DFT results

Crystal	Case	Theory	Remark	Barrier for the same area of wall without the defect [eV]
Al substituting for Hf at the 180° domain wall on (010) in ferroelectric orthorhombic (Pca2_1) HfO2	with the tetragonal pattern kept and the polar layers in register, charge -1, defect at (0, 0, 0) of the non-polar parent's cell, one defect per 53 Å² of wall, wall moving with oxygen staying in its cation tetrahedron	r2SCAN+rVV10	not checked against measurements	0.264